Computed values

crystal & space group & case & method & min. optical phonon freq. at Γ (imag. as negative) [cm^-1] \\
\hline
Ti$_{2}$SnS$_{5}$Se & No. 156 & same cell size and shape as Hf$_{2}$SnS$_{5}$Se & r2SCAN+D3(BJ) & 10.52 \\
Ba$_{2}$ZnAu & No. 156 & - & MACE-MPA-0 (machine-learned potential) & 27.57 \\